{"compound": "CrInMg4O7", "space_group": "P63/mmc, no. 194", "method": "PBE+U", "formation energy [eV per atom]": -2.63}
{"compound": "Heusler Ni2MnSb", "space_group": "Fm-3m", "method": "AM05", "formation energy [eV per atom]": -0.14}
{"compound": "wurtzite zinc(II) sulfide", "system": "starting prototype: wurtzite", "measured": "ZnS (sphalerite, F-43m): formation enthalpy -206 kJ/mol (298 K)", "method": "DFT (PBEsol)", "remark": "doubtful: the k-mesh, or the interpolation on it, may be too coarse", "formation energy [eV per atom]": -0.82}
{"compound": "Co7VHf", "space_group": "Cmme, no. 67", "method": "DFT (PBE)", "formation energy [eV per atom]": -0.12}
{"compound": "Mo2Se3Te", "space_group": "Pmn21, no. 31", "method": "MACE-MPA-0 (machine-learned potential)", "remark": "doubtful: it includes the strain energy of another functional's geometry", "formation energy [eV per atom]": -0.54}
{"compound": "CuAgCo2", "space_group": "P-6m2, no. 187", "method": "DFT (PBE)", "formation energy [eV per atom]": 0.33}
{"compound": "TiAgGa2", "space_group": "Fm-3m", "method": "SCAN", "remark": "doubtful: it includes the strain energy of another functional's geometry", "formation energy [eV per atom]": -0.12}
{"compound": "Zr2GeSiO8", "space_group": "I-4", "method": "vdW-DF-cx", "remark": "doubtful: it includes the strain energy of another functional's geometry", "formation energy [eV per atom]": -2.99}
{"compound": "W2HfGe3Si3", "space_group": "I4mm, no. 107", "method": "PET-OMat-S (machine-learned potential)", "formation energy [eV per atom]": -0.16}
{"compound": "PdPtTe4", "space_group": "P2/m, no. 10", "method": "DFT (PBEsol)", "formation energy [eV per atom]": -0.39}
{"compound": "ZnPtTaZr", "space_group": "P4mm, no. 99", "method": "MACE-MPA-0 (machine-learned potential)", "formation energy [eV per atom]": -0.36}
{"compound": "Cs2HfCl3I3", "space_group": "R3m", "method": "DFT (PBEsol)", "formation energy [eV per atom]": -1.78}